Computed values

Formula; System; Theory; Remark; ⁶⁷Zn quadrupole coupling constant (C_Q) [MHz]
amorphous In-Zn-O with In:Zn = 1:2; "Zn atom (bonded to 4 O; 3.52 Å from the defect) at an O vacancy holding one H (charge +1; as H on metal; the missing O was bonded to 4 Zn; nearest metals Zn at 1.8 Å, Zn at 1.8 Å, Zn at 2.0 Å, Zn at 2.4 Å and Zn at 3.1 Å)"; HSE06 on r2SCAN geometries; "such values missed their lab check; a learned potential made the glass"; 32.6